Computed values

PBEsol+SOC run on iron nickel zinc nitride (FeNi2ZnN) [P4/mmm] finished: N(E) within ~0.2 eV of EF = 0.929 states/eV per atom, max. atomic spin moment ms = 1.878 μ_B, maximum on-site orbital magnetic moment (absolute value) = 0.090 μ_B